Calculated properties

According to rev-vdW-DF2, a manganese dopant on a nickel site in Ni2SbTe2 [P63/mmc, no. 194] (8.33% Mn doping) has a density of electronic states g(E) within roughly 0.4 eV on either side of the Fermi level of 0.561 states/eV per atom, a spin polarisation near the Fermi level of -2.64 %, a M_tot per cell of 2.822 Bohr magnetons and a maximum atom-resolved spin moment of 2.822 Bohr magnetons.